Calculated properties

| crystal | system | functional | remark | result |
|---|---|---|---|---|
| methylated amorphous SiO2 (a model of SiOCH), with 2.8 Si-CH3 and 1.4 OH per nm² | tris(dimethylamino)(methyl)silane adsorbed, 1.45 nm² cell | transition-state theory on r2SCAN+rVV10 | not checked against measurements; one patch of a glass that a learned potential made; the slab may have a lower form | Arrhenius activation energy E$_{a}$,des for desorption of the intact molecule, T = 250 °C 0.80 eV; log10 of the attempt frequency for molecular desorption in s⁻¹ at 250 °C 18.5; log10[k$_{des}$,mol (s⁻¹)] at 150 °C 8.9; log10[k$_{des}$,mol (s⁻¹)] at 250 °C 10.8; log10[k$_{des}$,mol (s⁻¹)] at 350 °C 12.0; log10[k$_{des}$,mol (s⁻¹)] at 450 °C 12.8 |
| clean (0001) facet of Ru | HfI4 adsorbed on a full inhibitor layer of acetylacetone (enol) (bound by Hacac → C5H7O2* + ½ H2; 2.5 per nm²), less one molecule per cell,, 1.57 nm² cell | transition-state theory on rev-vdW-DF2//r2SCAN+rVV10 | not checked against measurements; with estimated vibrations | Arrhenius activation energy E$_{a}$,des for desorption of the intact molecule, T = 250 °C 1.65 eV; log10[k$_{des}$,mol (s⁻¹)] at 150 °C -1.1; log10[k$_{des}$,mol (s⁻¹)] at 250 °C 2.7; log10[k$_{des}$,mol (s⁻¹)] at 350 °C 5.2 |
| non-crystalline Si$_{3}$N$_{4}$ with 4.3 surface NH$_{2}$ and 4.3 surface NH per square nanometer | MoO2Cl2 adsorbed on a full inhibitor layer of methanesulfonic acid (bound by MeSO3H + NH2* → CH3SO3* + NH3; 3.4 per nm²), 1.16 nm² cell | transition-state theory on r2SCAN+rVV10 | not checked against measurements; one patch of a glass that a learned potential made; the slab has a lower form; with estimated vibrations | Arrhenius activation energy E$_{a}$,des for desorption of the intact molecule, T = 400 °C 0.80 eV; log10 of the attempt frequency for molecular desorption in s⁻¹ at 400 °C 17.8; log10[k$_{des}$,mol (s⁻¹)] at 250 °C 10.0; log10[k$_{des}$,mol (s⁻¹)] at 400 °C 11.8; log10[k$_{des}$,mol (s⁻¹)] at 550 °C 12.9 |
| W(110)-(2×1)-O (0.5 ML, threefold hollow sites) | (cyclopentadienyl)tris(dimethylamido)hafnium adsorbed, 1.13 nm² cell | transition-state theory on optB88-vdW//r2SCAN+rVV10 | not checked against measurements; crowded by its periodic images | Arrhenius activation energy E$_{a}$,des for desorption of the intact molecule, T = 250 °C 1.55 eV; log10[k$_{des}$,mol (s⁻¹)] at 150 °C 5.5; log10[k$_{des}$,mol (s⁻¹)] at 250 °C 9.0; log10[k$_{des}$,mol (s⁻¹)] at 350 °C 11.4; log10[k$_{des}$,mol (s⁻¹)] at 450 °C 13.1 |